{"formula": "Ca2La2IrRu3Sn4", "sg": "Fmm2", "xc": "GGA-PBEsol", "bulk modulus [GPa]": 73}